Simulation summary

When BaPt₂Zn₂ [I4/mmm] is calculated with HSE06, the V/N is 21.2 Å³ per atom.
When Sn2GeSi9 [P3m1] is calculated with LDA, the V/N is 21.6 Å³ per atom.
We ran LDA on LiCa₂PSe [P4/mmm] (biaxially strained by -3% in the (001) plane) and found that its V/N is 23.1 Å³ per atom.
We ran r2SCAN on AlB₂N₃ [P3m1] (at 3 GPa) and found that its V/N is 7.3 Å³ per atom.
We ran optPBE-vdW on LaO [Fm-3m] and found that its V/N is 17.3 Å³ per atom.
We ran r²SCAN+D3(BJ) on RbMg₄P₂Sb [P4/mmm] and found that its V/N is 26.1 Å³ per atom.
We ran PBEsol on In₆Al₂O [Fm3̄m] and found that its V/N is 22.2 Å³ per atom.
We ran r2SCAN on KRbCdSnCl₆ [R3] and found that its V/N is 30.0 Å³ per atom.